Q: What does PBEsol give for a (001) slab of orthorhombic MnAs (manganese arsenide) (Pnma) (film thickness 6.0 Å)?
A: The net moment is 1.2 μB/atom.

Task: estimate the LDA result for neutral H in an interstitial position (H_i) in cubic Tl2WCl6 (thallium tungsten chloride) (Fm-3m) (36-atom supercell) (remark: doubtful).
Answer: density of states within about 0.4 eV of the Fermi level 0.683 states/eV per atom

Q: What does PBE give for a (11-20) slab of trigonal HgZnSe2 (mercury zinc selenide) (P3m1) (film thickness 4.1 Å)?
A: The electron affinity is 3.5 eV.

Q: What does LDA give for CoNi3Si8 (Pmmm)?
A: The lattice constant a is 3.767 Å, the lattice constant b is 5.327 Å and the lattice constant c is 7.531 Å.

Q: What does PBE0@PBE give for the (11-20) surface of Mg2PBr (R3m) (16.9 Å film)?
A: The computed smallest direct gap is 2.255 eV.

Q: What does rev-vdW-DF2 give for a sheet of CrPCl (P3m1) (1 layer)?
A: The net moment is 0.7 μB/atom.

Q: What does PBEsol give for a (11-20) slab of trigonal Cd2SeTe (P3m1) (film thickness 6.7 Å)?
A: The electron affinity is 3.9 eV.

Task: estimate the LDA result for Cd5Se2Te3 (Cm) (remark: doubtful: it includes the strain energy of another functional's geometry).
Answer: energy of formation -0.4 eV/atom

Q: What does PBEsol give for monoclinic Sc3InSi4O14 (C2)?
A: The density is 3.797 g/cm³, the mean distance to the nearest neighbour is 1.718 Å, the lattice constant a is 10.22 Å, the lattice constant b is 8.541 Å, the lattice constant c is 6.529 Å and the β of the conventional cell is 115.9 °.

Q: What does GFN1-xTB (tight binding) give for rhombohedral In5P4As (R3m)?
A: The shear modulus (Hill average) is 22.66 GPa, the Young's modulus (Hill average) is 60.86 GPa, the elastic constant C11 is 99.60 GPa, the elastic constant C12 is 49.76 GPa, the elastic constant C13 is 44.16 GPa and the elastic constant C33 is 105.5 GPa.

Q: What does r2SCAN give for the (010) surface of CoNiGeSi (Pmc21) (17.8 Å film)?
A: The work function is 4.3 eV.

Task: estimate the PBEsol result for the (110) surface of rock-salt YN (Fm-3m) (8.6 Å film).
Answer: work function 2.7 eV